{"formula": "Ga3AlInSb5", "sg": "Cm", "xc": "DFT-PBEsol", "remark": "doubtful", "extinction coefficient at 589 nm": 1.781}
{"formula": "AuIr5", "sg": "P2/m", "xc": "DFT-r2SCAN", "remark": "doubtful: two programs disagree under PBEsol", "extinction coefficient at 589 nm": 5.659, "extinction coefficient at 193 nm": 1.851}
{"formula": "RuOsTa6", "sg": "P4/mmm", "xc": "DFT-r2SCAN", "remark": "doubtful: two programs disagree under PBEsol", "extinction coefficient at 589 nm": 3.256, "extinction coefficient at 193 nm": 3.094}